First-principles data

At the r2SCAN+rVV10 level, BiPtO4 (#3) shows a volume of 12.4 Å³/atom. According to r2SCAN+rVV10, CuAl2SbO6 (#2) has a volume of 10.1 Å³/atom. At the r2SCAN+rVV10 level, AgCuPtS2 (#36) shows a volume of 18.4 Å³/atom. At the r²SCAN level, LiVCoGe (F-43m) shows a volume of 11.8 Å³/atom.